First-principles data

We ran HSE06-D3(BJ)//r2SCAN+rVV10 on the reaction O-[C4H12NSi]* + MoO2Cl2 → O-MoO2Cl* + [C4H12NSi]Cl at a full inhibitor layer of bis(dimethylamino)dimethylsilane (bound by SiMe2(NMe2)2 + H* → SiC4H12N* + C2H7N; 1.7 per nm²), less one molecule per cell, on amorphous HfO2 with 6.7 OH per nm² (1.19 nm² cell) (remark: not checked against measurements; one patch of a glass that a learned potential made) and found that its ΔETS (vs. separated reactants) is 0.39 eV, its activation energy from the adsorbed state is 1.97 eV, its adsorbed-product state energy with respect to the isolated reactants is -0.95 eV and its overall energy change of reaction from isolated reactants to isolated products is 0.17 eV.